DFT results

compound	space group	method	result
CaCe3Se4	Cmmm	DFT (r2SCAN)	calculated energy gap 0.00 eV
monoclinic In₂HfSiO₇	Cm, no. 8	G0W0+BSE	RI at 589 nm (incl. excitons) 1.920